DD-RSH-CAM run on 4H-SiC (P63mc), Nb on Si's site, on the 2a site with 4 C neighbours at a mean 1.88 Å finished: distance from the Nb atom to its nearest neighbour, C (charge +1) = 2.01 Å, displacement of the Nb atom from the lattice site (charge +1) = 0.05 Å, distance from the Nb atom to its nearest neighbour, C (charge 0) = 2.03 Å, displacement of the Nb atom from the lattice site (charge 0) = 0.16 Å, distance from the Nb atom to its nearest neighbour, C (charge -1) = 2.07 Å, displacement of the Nb atom from the lattice site (charge -1) = 0.27 Å